DFT results

Formula  System  Functional  Remark  Hf 4f7/2 core-level binding energy (CLBE, from the surface's pre-adsorption vacuum level, aligned to one measured peak) [eV]
fluorinated monoclinic HfO2(-111), with 18.3 F per nm²  surface Hf atom (bonded to 3 O, 4 F and H; 2.1 Å below the adsorbate-free surface's top heavy atom) beside intact adsorbed SiH2(NHtBu)2, coverage 0.76 per nm²  HSE06 ΔSCF on r²SCAN+rVV10 geometries  its lab check passed, but had no case like this; the surface is metastable, as it has a lower form; its calibration, in a metal, may not carry over; a bond of the surface opens; less sure, as electrons probably drifted into a level that the hole pulls down; less sure for a transition metal in a compound  24.52